First-principles data

With r2SCAN+rVV10, we obtain for C9H27Si3Sn (R32) a first-neighbor distance r(C–H) of 1.09 Å, a first-neighbor distance r(Si–C) of 1.88 Å and a first-neighbor distance r(Sn–Si) of 2.59 Å.
Calculations on C20H14Cl6Hg3N4 (P-1) with r2SCAN+rVV10 yield a first-neighbor distance r(C–H) of 1.08 Å, a first-neighbor distance r(C–N) of 1.29 Å, a shortest C–C distance of 1.37 Å and a first-neighbor distance r(Hg–Cl) of 2.38 Å.